Simulation summary

formula, space group, functional, calculated band gap [eV], experiment
tetragonal UNiSb2, #129, HSE, 0.00, -
hexagonal CsY2InSe4, #187, r²SCAN+rVV10, 1.44, -
cubic Rb2NaAlH6, #225, HSE, 3.31, -
orthorhombic La3Ni9Si2, #71, r²SCAN, 0.00, -
orthorhombic Tl5PS4Br2, #38, HSE, 1.94, -
Ba5SiO4Cl6, C2/c, HSE, 6.22, -
rhombohedral Zr2MnZn3, #166, r²SCAN, 0.00, -
monoclinic C14H12CdN6O6, #14, HSE, 3.22, -
cubic CaLaCuSn, #216, HSE, 0.00, -
monoclinic SrLa3As4, #13, HSE, 0.00, -
orthorhombic CuScSnS3, #62, r²SCAN, 1.15, -
rocksalt CsH, #225, HSE, 3.22, band gap = 4.4 eV (at zero pressure)